Within PET-OMat-S (machine-learned potential), La3Ag2Ga4 [C2/m, no. 12] is found to have a formation energy per atom of -0.6 eV/atom. Na2TiNi2S4 [C2/m, no. 12] was studied in DFT-r2SCAN, where its formation energy per atom equals -1.1 eV/atom. Within DFT-PBEsol, ordered In4.5Ga0.5Pb [Pmmm, no. 47] is found to have a formation energy per atom of 0.0 eV/atom. Within r²SCAN+SOC, MoReS2Te2 [Cm, no. 8] (remark: doubtful: it includes the strain energy of another functional's geometry) is found to have a formation energy per atom of -0.4 eV/atom. CdHg4S2Se3 [Imm2, no. 44] was studied in PET-OMat-S+D3(BJ) (machine-learned potential), where its formation energy per atom equals -0.2 eV/atom. Within MS1, Mg2GeSi2O8 [C2/m] (remark: doubtful: it includes the strain energy of another functional's geometry) is found to have a formation energy per atom of -2.6 eV/atom. Ca2Pd3Pt3Al4 [Cmmm, no. 65] was studied in DFT-r2SCAN, where its formation energy per atom equals -1.0 eV/atom. Ag3SbO4 [P-43n] was studied in MACE-MPA-0 (machine-learned potential), where its formation energy per atom equals -0.7 eV/atom.